Crystal; Space group; System; Method; Remark; CBM depth below vacuum [eV]; measured
rutile SnO2; P42/mnm, No. 136; (101) facet, 13.3 Å film; r²SCAN+SOC; -; 6.14; SnO2 (P42/mnm): electron affinity 5 eV
ordered BiSbS1.5Te1.5; P2/m, No. 10; 2D slab, 2 layers; rVV10; -; 5.10; -
KRb2At3; P-3m1, No. 164; (11-20) facet, 7.8 Å film; DFT-PBEsol; -; 2.23; -
CuGdS2; P21/c, No. 14; (100) facet, 12.5 Å film; DFT-PBEsol; -; 3.70; -
GaVO3; Cmcm, No. 63; (010) facet, 6.0 Å film; DFT (r2SCAN); not the ground state; 3.95; -
ZrS2IBr; P-1, No. 2; 2D slab, 2 layers; rev-vdW-DF2; -; 4.79; -
ordered Sn0.5Ge0.5O2; I41md, No. 109; (100) facet, 9.8 Å film; HISS; -; 5.56; -
BiSrCs; P4/nmm, No. 129; (101) facet, 9.6 Å film; DFT (LDA); -; 2.22; -
Fr2Te3; Cmc21, No. 36; (110) facet, 13.9 Å film; hybrid DFT (HSE06); -; 2.79; -
MgSbSe2Br; C2/m; (110) surface, 11.3 Å film; TASK; -; 3.70; -
TaYO4; Pmn21, No. 31; (100) facet, 10.6 Å film; DFT-PBEsol; doubtful: the cells may differ in a second way, such as a distortion that only some of them made, so their differences needn't come from the stated change; 2.98; -
InZnCsP2; C2/m, No. 12; (110) facet, 11.9 Å film; hybrid DFT (HSE06); -; 2.10; -
TiSn4S5Se5; -; neutral S-on-Se antisite (site 5 of 5) in a sheet, 30-atom cell; TASK; doubtful; 5.50; -
Tl3SeF; P21/m, No. 11; (010) facet, 4.2 Å film; hybrid DFT (HSE06); -; 1.96; -
CuCd2InSe4; Cm; (010) surface, 4.2 Å film; DFT (r2SCAN); -; 3.76; -
GdVO4; -; (100) film, about 7 Å thick; DFT-PBEsol; -; 4.21; -